{"formula": "gaseous MoF3Cl2", "case": "name: dichlorotrifluoromolybdenum", "xc": "ωB97M-V//ωB97X-D3(BJ)", "remark": "not checked against measurements", "AIE [eV]": 9.75, "EA_v [eV]": 3.25, "adiabatic EA [eV]": 3.79, "anion vertical detachment energy [eV]": 4.22}
{"formula": "bare Cu(111) surface", "case": "reaction [C4H9S]* + Hf(OiPr)4 → OiPr* + [C4H9S]Hf(OiPr)3* (Hf(OiPr)4 = tetraisopropoxohafnium) at a full inhibitor layer of butanethiol (bound by BuSH → C4H9S* + ½ H2; 6.1 per nm²), cell footprint 1.48 nm², gas pressure set to 10 Pa", "xc": "transition-state theory on optB88-vdW//r2SCAN+rVV10", "remark": "not checked against measurements; a higher saddle may lie on the way; a product has no bond to the surface, and might desorb; a surface atom is drawn up, over an unknown barrier; an inhibitor lifts off the surface, over an unknown barrier; an unconfirmed saddle; the product can fall back, so it assumes a further step that takes 1 s; the separated products may be too high; with estimated vibrations", "lg(r_net / s⁻¹) per site, competing pathways excluded, T = 150 °C": -33.2, "lg(r_net / s⁻¹) per site, competing pathways excluded, T = 250 °C": -30.2, "lg(r_net / s⁻¹) per site, competing pathways excluded, T = 350 °C": -28.1}
{"formula": "C_Ti in γ-TiAl(110) (Al termination, site depth 4.2 Å)", "case": "Miller indices refer to the four-atom cell, C relaxes away from the lattice site", "xc": "rev-vdW-DF2", "perpendicular height of carbon measured from the outermost atoms of the clean surface [Å]": -5.40, "Δr(C) relative to the lattice site [Å]": 1.80, "d_min(C–Ti) [Å]": 2.01, "d_min(C–Al) [Å]": 2.02, "Bader charge on C [e]": -2.24, "largest host-lattice atomic displacement u_max [Å]": 0.09}
{"formula": "anatase TiO2 with 2 Al for Ti and 2 Sb for Ti in 8 formula units", "case": "lowest arrangement found, stress-free, space group C2/m", "xc": "r2SCAN+rVV10", "remark": "not checked against measurements", "average Ti–ligand bond length [Å]": 1.947, "shortest nearest-neighbour bond length at Ti sites [Å]": 1.883, "CN_eff(Ti)": 5.9, "maximum displacement of titanium atoms from their ideal sites [Å]": 0.06, "average Al–ligand bond length [Å]": 1.903, "shortest nearest-neighbour bond length at Al sites [Å]": 1.855}
{"formula": "the aqueous cleavage of the Hf-O bond of Hf(OH)3-OZr(OH)3 (a cluster model of doped or mixed HfO2) by HF2⁻", "case": "3 further explicit waters, etchant at 1 mol/L, a path on which the metal first binds the new group", "xc": "r2SCAN-D4/SMD//B3LYP-D4", "remark": "this method missed its lab check; includes the metal's uptake of water; the metal may hold too few waters; forms with a further bridge, which can be much lower, were left out", "ΔG of the reactant complex vs. separated reactants (25 °C) [kJ/mol]": -65.5, "Gibbs free energy of the first transition state (Hf-F bond formation) relative to the separated reactants at 25 °C [kJ/mol]": -49.1, "ΔG of the first intermediate (bond unbroken, new non-aqua ligand on the metal) vs. separated reactants at 25 °C [kJ/mol]": -105.2, "relative Gibbs energy of TS2 (Hf-F formation and H transfer, 25 °C, separated reactants = 0) [kJ/mol]": -70.0, "ΔG of the second intermediate vs. separated reactants (bond intact, new ligand other than H2O on the metal, 25 °C) [kJ/mol]": -141.1, "G_rel of the 3rd TS (2 H transfers, T = 25 °C, separated reactants as reference) [kJ/mol]": -111.9}
{"formula": "the reactant complex of the gas-phase ligand exchange SiCl(CH3)3 + BH3 → SiH(CH3)3 + BH2Cl", "case": "singlet", "xc": "ωB97M-V//ωB97X-D3(BJ)", "remark": "not checked against measurements", "relative enthalpy at 298 K (vs. separated reactants) [kJ/mol]": -24.7}
{"formula": "Ca3Hf2O7", "sg": "Cmc21", "xc": "DD-PBE0 on r2SCAN+rVV10 geometries", "calculated band gap [eV]": 6.85}
{"formula": "BH2OH(ads) on Ru(0001)", "xc": "detailed balance with unit sticking on r2SCAN+rVV10//rev-vdW-DF2", "remark": "the same calculation in rev-vdW-DF2 missed its lab check on binding energies", "log10 k_des (s⁻¹) at 200 °C": -9.4, "log10 k_des (s⁻¹) at 300 °C": -4.8, "log10 k_des (s⁻¹) at 400 °C": -1.5}
{"formula": "Ir(cyclo[CH2CH2CHCHCH2CHCHCH])(EtCp) adsorbed on Al/Ir-terminated IrAl(110)", "xc": "RPBE//rev-vdW-DF2", "remark": "the same calculation in rev-vdW-DF2 missed its lab check", "formation energy relative to Ir(s), CH4(g) and H2(g) [eV]": 18.72}
{"formula": "dissociation of adsorbed CH2OH into adsorbed HCHO and H on Mo(321)", "xc": "harmonic transition-state theory on optB88-vdW//rev-vdW-DF2", "remark": "the same calculation in rev-vdW-DF2 missed its lab check on barriers", "log10 of the forward rate constant in s⁻¹ at 200 °C": 8.3, "log10 of the forward rate constant in s⁻¹ at 300 °C": 9.1, "log10 of the forward rate constant in s⁻¹ at 400 °C": 9.7, "300 °C reverse rate constant per site at unit coverages, log10(k/s⁻¹)": -2.2}
{"formula": "amorphous phase of In-Ga-Zn-O with 1:1:2 cation stoichiometry", "case": "O atom (bonded to 2 Ga and 1 Zn; 2.03 Å from the defect) at an O vacancy holding one H (charge -1; as H on metal; the missing O was bonded to 2 Ga and 1 Zn; nearest metals In at 1.8 Å, Zn at 2.1 Å, Ga at 2.7 Å, In at 3.0 Å and Ga at 3.1 Å)", "xc": "LAK on r2SCAN geometries", "remark": "such values missed their lab check; a learned potential made the glass; it may ionize in a larger cell; metals trap two of the electrons, and in HSE06 such forms are almost never as stable as charge +1", "¹⁷O quadrupole coupling constant (C_Q) [MHz]": 3.85}
{"formula": "isolated neutral F–Ca diatomic system", "case": "lowest state found, E(AB) − E(A) − E(B)", "xc": "scalar-relativistic Hartree-Fock", "remark": "not checked against measurements", "interaction potential at an internuclear distance of 1.5 Å [eV]": -0.157, "interaction potential at an internuclear distance of 1.6 Å [eV]": -2.059}
{"formula": "elemental silicon", "sg": "Fd-3m", "case": "Ga replacing Si at the 90° Lomer dislocation, Burgers vector 1/2⟨110⟩, line along ⟨110⟩, glide plane (001), core structure: 5/7 ring, one defect per 15.4 Å of line", "xc": "HSE06 on r2SCAN geometries", "remark": "the same calculation in r2SCAN missed its lab check; the crystal between the cell's cores is strongly sheared", "defect–dislocation interaction energy at defect charge q = -1, with attraction counted as positive [eV]": 0.84}
{"formula": "Al,Si-codoped m-ZrO2 (P21/c), 12.5% Al and 6.25% Si per cation site, compensating V_O on 3.12% of O sites", "case": "no applied stress, one SQS realization with cell contents Zr26Al4Si2O62", "xc": "DFT-PBEsol", "remark": "not checked against measurements", "calculated band gap (counting any defect levels) [eV]": 3.53}
{"formula": "(In, Nb) co-doped monoclinic HfO2 (P21/c) with 6.25% In and 6.25% Nb on the cation sites", "case": "no applied stress, one SQS realization with cell contents Hf28In2Nb2O64", "xc": "HSE06 on r2SCAN+rVV10 geometries", "remark": "not checked against measurements", "E − E_Pca2_1 [meV per formula unit]": -61.4}
{"formula": "antipolar Pbca phase of ZrO2 with Dy substituted on 18.8% of the cation sites and 4.69% of the O sites vacant for charge compensation", "case": "no applied stress, one SQS realization with cell contents Zr26Dy6O61", "xc": "DFT-r2SCAN", "remark": "not checked against measurements; the antipolar phase is strongly distorted; a more distorted form of the stress-free antipolar phase is lower", "shortest cell edge in the pseudocubic setting [Å]": 5.115, "intermediate pseudocubic lattice parameter [Å]": 5.177, "longest pseudocubic lattice constant [Å]": 5.274}
{"formula": "tungsten silicide", "sg": "I4/mmm", "case": "unsupported (001) film with a thickness of 0.39 nm, made, 3 atomic layers thick, terminated on each side by Si 1.29 Å above the next W plane before relaxation, current in the [010] direction at 300 K", "xc": "RPBE on rescaled r2SCAN geometries", "remark": "not checked against measurements; a lower magnetic state may have been missed", "ballistic electrical conductance per unit width with a rigid -0.2 eV shift of the Fermi level [G₀/nm]": 7.41, "ballistic electrical conductance per unit width with a rigid -0.1 eV shift of the Fermi level [G₀/nm]": 7.89, "ballistic electrical conductance per unit width with a rigid +0.1 eV shift of the Fermi level [G₀/nm]": 7.45, "ballistic electrical conductance per unit width with a rigid +0.2 eV shift of the Fermi level [G₀/nm]": 7.94}
{"formula": "vacancy-compensated Be-doped Pca2₁ HfO2, Be on 6.25% of cation sites and vacancies on 3.12% of O sites", "case": "no applied stress, one SQS realization with cell contents Hf30Be2O62", "xc": "DFT-PBEsol", "remark": "not checked against measurements", "unit-cell edge length a [Å]": 5.208, "b [Å]": 5.030, "unit-cell dimension along the c axis [Å]": 5.047}
{"formula": "gas-phase reaction MoO2Br2 + Si(NH2)3 → MoO2Br + SiBr(NH2)3", "case": "second reactant: a molecular model of a K centre, which is a threefold Si with an unpaired electron; surface modeled: silicon nitride", "xc": "ωB97X-D3(BJ)", "remark": "the pair has a much lower bound form, so the molecule may stay on the site instead", "ΔS of reaction at 1 bar and 298 K [J/(mol K)]": 7.7, "zero-point vibrational energy contribution to the heat of reaction [kJ/mol]": 2.9}
{"formula": "amorphous phase of In-Ga-Zn-O with 1:3:2 cation stoichiometry", "case": "Zn atom (bonded to 5 O; 2.90 Å from the defect) at an O vacancy holding one H (charge +1; as H on metal; the missing O was bonded to 1 In and 3 Ga; nearest metals Ga at 1.6 Å, Ga at 2.3 Å, In at 2.4 Å, Ga at 2.5 Å and Ga at 3.1 Å)", "xc": "DFT-r2SCAN", "remark": "not checked against measurements; a learned potential made the glass; without the cell's charged background, about 0.2 eV higher per unit of positive charge; with the core hole its sign may differ", "initial-state contribution to the Zn 1s binding energy shift from the average over Zn atoms in the defect-free film [eV]": 0.08, "initial-state Zn 1s core-level binding energy shift relative to the same atom in the defect-free structure [eV]": -0.07}
{"formula": "the gas-phase reaction MoCpH(CO)3 → MoCpH(CO)2 + CO", "xc": "PBE0-D3(BJ)", "r(Mo-C), leaving ligand, reactant geometry [Å]": 1.976, "total Wiberg-Mayer bond order to the dissociating ligand": 1.03, "relaxed force constant of the breaking bond [N/m]": 277, "Bader charge of the leaving ligand in the reactant [e]": -0.28, "De (frozen fragment geometries) [kJ/mol]": 256}
{"formula": "pristine GaN (10-10) facet", "case": "N atom (in C2H6N; bonded to 2 C, and to 2 Ga of the surface) of the adsorbed product of the step Hf(NMe2)4 → Hf(NMe2)3* + NMe2*, at a coverage of 1.01/nm²", "xc": "r2SCAN on r2SCAN+rVV10 geometries", "remark": "the product may have lower forms", "Bader charge on N in the ground state [e]": -1.25, "net Bader charge of the core-ionized nitrogen atom, core-hole charge included [e]": -1.20, "extra electrons in the adsorbate's Bader volumes with the core hole relative to the ground state (overestimate of charge transfer)": 0.36}
{"formula": "amorphous SiO2 with 4.1 OH per nm²", "case": "reaction O-H* + SiHCl3 → O-SiHCl2* + HCl, 1.45 nm² cell, gas at 10 Pa", "xc": "transition-state theory on optB88-vdW//r2SCAN+rVV10", "remark": "r2SCAN+rVV10 missed its lab check on sticking probabilities; one patch of a glass that a learned potential made; the adsorbed and transition states count from slightly different forms of the surface; the reference surface relaxed to a lower form; the slab has a lower form", "lg(r_net / s⁻¹) per site, competing pathways excluded, T = 150 °C": -3.0, "lg(r_net / s⁻¹) per site, competing pathways excluded, T = 250 °C": -2.8, "lg(r_net / s⁻¹) per site, competing pathways excluded, T = 350 °C": -2.6, "lg(r_net / s⁻¹) per site, competing pathways excluded, T = 450 °C": -2.4}
{"formula": "reaction TaCl2Br(g) + e⁻ → TaCl2⁻(g) + Br(g)", "xc": "B2GP-PLYP-D3(BJ)//ωB97X-D3(BJ)", "remark": "not checked against measurements; a ground state's spin is unsure", "thermodynamic threshold energy at 0 K [eV]": 2.56}